Computed values

Task: estimate the GGA-PBEsol result for TaNbN2 (space group Pmma).
Answer: frequency of the lowest Γ-point optical mode (negative values denote imaginary frequencies) 135.6 cm⁻¹

Task: estimate the PBE+rVV10L result for AuNiSn2 (space group P-3m1) (on the lattice of PdNiSn2).
Answer: DOS near EF (about ±0.2 eV) 0.403 states/eV per atom and avg. Fermi velocity vF 7.933 10⁵ m/s

Q: What does GFN1-xTB (tight binding) give for Si7C4Ge3 (space group R3m) (at 0.5 GPa)?
A: The DOS near EF (about ±0.4 eV) is 0.263 states/eV per atom.

Task: estimate the LDA result for CoAgCu2 (space group P4/mmm, no. 123) (at 5 GPa).
Answer: cell volume per atom 11.7 Å³/atom

Task: estimate the GFN1-xTB (tight binding) result for ordered Sn0.2Si0.8C (space group R3m, no. 160) (biaxially strained by +3% in the (0001) plane).
Answer: cell volume per atom 12.2 Å³/atom

Task: estimate the GGA-PBEsol result for ZrSi2O6 (space group C222) (at 4 GPa).
Answer: cell volume per atom 16.5 Å³/atom

Task: estimate the GGA-PBEsol result for In2GaAsBi2 (space group P3m1, no. 156) (at 2 GPa).
Answer: cell volume per atom 31.1 Å³/atom

Task: estimate the GGA-PBE result for Y4PSe3 (space group Pm-3m, no. 221) (remark: without LO-TO splitting).
Answer: highest optical phonon frequency at Γ 253 cm⁻¹